First-principles data

When Cr on Ge's site in diamond-cubic Ge (space group Fd-3m) (at the measured lattice, charge 0, spin 1, about Td symmetry, nucleus: Ge with 4 Ge at 2.44 to 2.45 Å, 4.01 Å from the atom with the most spin, mean of 12 alike) is calculated with DD-PBE0 on HSE06 geometries (remark: may be spin-contaminated; the isotropic part lacks core polarization), the isotropic ⁷³Ge hyperfine constant is -3.22 MHz and the uniaxial part (A∥ − A_iso)/2 of the Ge-73 hyperfine tensor is 0.29 MHz.